{"formula": "ZnCu2CdBa", "sg": "I-4m2", "case": "on the lattice of BaCdAu2Zn", "xc": "DFT (PBEsol)", "remark": "doubtful: it relaxed to a cell whose proportions differ from the given one's by over 8%; without LO-TO splitting", "highest optical phonon frequency at Γ [cm⁻¹]": 124}
{"formula": "PCl3", "sg": "P-1", "xc": "PET-OMAD-S+D3(BJ) (machine-learned potential)", "remark": "without LO-TO splitting", "highest optical phonon frequency at Γ [cm⁻¹]": 486}
{"formula": "PbAgTeF", "sg": "P4/nmm", "xc": "DFT (PBEsol)", "remark": "without LO-TO splitting", "highest optical phonon frequency at Γ [cm⁻¹]": 224}
{"formula": "Ni4RhTa", "sg": "F-43m", "case": "+1.5% biaxial strain in the (001) plane", "xc": "SevenNet-0 (machine-learned potential)", "remark": "without LO-TO splitting", "highest optical phonon frequency at Γ [cm⁻¹]": 403}
{"formula": "Al3In4N6As", "sg": "R3m", "xc": "DFT (PBEsol)", "remark": "without LO-TO splitting", "highest optical phonon frequency at Γ [cm⁻¹]": 765}
{"formula": "AlCu3", "sg": "I4/mmm", "case": "on the lattice of Co3Al", "xc": "DFT (PBEsol)", "remark": "without LO-TO splitting", "highest optical phonon frequency at Γ [cm⁻¹]": 349}
{"formula": "A15 Cr3Ge", "case": "-4.5% biaxial strain in the (111) plane", "xc": "DFT (r2SCAN)", "remark": "without LO-TO splitting", "highest optical phonon frequency at Γ [cm⁻¹]": 371}
{"formula": "AlMg2Li3Y3La3", "sg": "Imm2", "xc": "DFT (PBEsol)", "remark": "without LO-TO splitting", "highest optical phonon frequency at Γ [cm⁻¹]": 293}
{"formula": "AgLiSe", "sg": "P63/mmc", "xc": "DFT (PBEsol)", "remark": "without LO-TO splitting", "highest optical phonon frequency at Γ [cm⁻¹]": 314}
{"formula": "AlGa3InAs5", "sg": "Imm2", "xc": "PET-OMat-S (machine-learned potential)", "remark": "without LO-TO splitting", "highest optical phonon frequency at Γ [cm⁻¹]": 360}
{"formula": "ZnAuZrMg", "sg": "F-43m", "xc": "DFT (LDA)", "remark": "without LO-TO splitting", "highest optical phonon frequency at Γ [cm⁻¹]": 266}
{"formula": "B1 YN", "case": "-1.5% uniaxial strain along [001]", "xc": "optB88-vdW", "remark": "without LO-TO splitting", "highest optical phonon frequency at Γ [cm⁻¹]": 253}
{"formula": "Ga2Ni2LaMg", "sg": "P-3m1", "xc": "PET-OMat-S (machine-learned potential)", "remark": "without LO-TO splitting", "highest optical phonon frequency at Γ [cm⁻¹]": 293}
{"formula": "Zn2MgSrF8", "sg": "Cmmm", "case": "+2.4% biaxial strain in the (001) plane", "xc": "DFT (r2SCAN)", "remark": "without LO-TO splitting", "highest optical phonon frequency at Γ [cm⁻¹]": 481}
{"formula": "In6PSb5", "sg": "C222", "case": "+4.5% shear strain between [100] and [010]", "xc": "PET-MAD-S 1.6+D3(BJ) (machine-learned potential)", "remark": "without LO-TO splitting", "highest optical phonon frequency at Γ [cm⁻¹]": 291}
{"formula": "NiMo2", "sg": "I4/mcm", "case": "on the lattice of Ta2Ni", "xc": "DFT (PBEsol)", "remark": "without LO-TO splitting", "highest optical phonon frequency at Γ [cm⁻¹]": 305}